DFT results

Within AM05, orthorhombic MgScInGa (Pmmm) is found to have a mean density of states in a window of roughly ±0.2 eV centred on E_F of 0.318 states/eV per atom and an average electron speed at the Fermi level of 7.487 10⁵ m/s.